The (112̄0) face of HfTiNbN₃ (hafnium titanium niobium nitride) (space group P3m1, #156) (6.2 Å thin film) was studied in BLYP, where its workfunction equals 2.67 eV. The (110) face of intermetallic Ru₂CoNi₂Al₅ (space group P4/mmm, #123) (4.2 Å thin film) was studied in PBEsol+SOC (remark: doubtful), where its workfunction equals 4.84 eV.